Calculated properties

We ran DFT (r2SCAN) on potassium gallium tungsten nitride (K$_{3}$GaWN$_{4}$) (space group Pnna, No. 52) and found that its net spin moment is 0.00 Bohr magnetons per atom.

We ran r²SCAN+rVV10 on cadmium zinc telluride (CdZn$_{4}$Te$_{5}$) (space group P3m1, No. 156) and found that its density is 5.73 g/cm3, its E$_{compound}$ − E$_{competing}$ phases is 18 meV atom⁻¹ and its crystal binding energy relative to isolated atoms is 2.57 eV/atom.

When the (01$\bar{1}$1) surface of zirconium rhodium nitride (Zr$_{2}$Rh$_{2}$N) (space group P$\bar{3}$m1, No. 164) is calculated with DFT (r2SCAN), the E$_{surf}$ is 1.34 J/m^2.

When barium scandium telluride (Ba$_{2}$Sc$_{6}$Te$_{9}$) (space group P$\bar{6}$2m, No. 189) is calculated with DFT (r2SCAN), the formation enthalpy is -1.54 eV/atom.

We ran DFT (r2SCAN) on the (311) surface of Sc-Ru-Al compound Sc$_{2}$RuAl (space group Fm$\bar{3}$m, No. 225) and found that its work function Φ is 3.60 eV.

When the (131) surface of praseodymium rhodium germanide (PrRhGe$_{2}$) (space group Cmcm, No. 63) is calculated with DFT (r2SCAN), the work function Φ is 3.96 eV.

When cerium zinc zirconium nitride (CeZnZr$_{3}$N$_{6}$) (space group Cmc2$_{1}$, No. 36) is calculated with DFT (r2SCAN), the net spin moment is 0.00 Bohr magnetons per atom.

We ran r²SCAN+rVV10 on Hf3Se2 (space group I4/mmm) (no spin) and found that its calculated bandgap is 0.00 eV.

When a H interstitial defect in NaLiCdGeO$_{4}$ (space group Pc, No. 7) is calculated with the study of a defect in DD-RSH-CAM (with r²SCAN's lattice and size correction), the interstitial H donor level below the CBM (DD-RSH-CAM) is 0.49 eV, the defect acceptor level above the VBM (DD-RSH-CAM) is 5.57 eV, the depth of the deepest CTL from the closest band edge (DD-RSH-CAM functional) is 0.49 eV and the formation energy of interstitial H⁺ with the Fermi level at the valence band maximum (DD-RSH-CAM, H$_{2}$ gas reference) is -3.75 eV.

We ran DFT (r2SCAN) on Ni$_{4}$In$_{2}$RhRuO$_{12}$ (space group R3, No. 146) and found that its shear modulus of elasticity is 72 GPa and its E is 191 GPa.

When calcium magnesium platinum oxide (Ca$_{24}$Mg$_{7}$PtO$_{32}$) (space group Fmmm, No. 69) is calculated with PBE0, the calculated bandgap is 3.84 eV.

We ran DFT (r2SCAN) on CuAsSe (space group Pbcn, No. 60) and found that its incompressibility is 68 GPa.

When the (001) surface of La2IrAg (space group P21/m) (sites: 1) is calculated with RPA, on RPBE's structures, the hydrogen adsorption energy in the random phase approximation is -0.45 eV.

We ran r²SCAN+rVV10 on beryllium cadmium zinc phosphide (BeCdZn$_{2}$P$_{8}$) (space group C2, No. 5) and found that its shear modulus of elasticity is 45 GPa and its E is 113 GPa.

When titanium boride (Ti$_{2}$B$_{3}$) (space group Cmcm, No. 63) is calculated with DFT (r2SCAN), the cell volume per atom is 9.3 A^3/atom.

We ran r²SCAN+rVV10 on tantalum sulfide (TaS$_{2}$) (space group P$\bar{6}$2c, No. 190) and found that its sliding energy barrier is 0.40 meV/Å² and its barrier height for layer gliding (at the higher-barrier gap where there are two) is 0.40 meV/Å².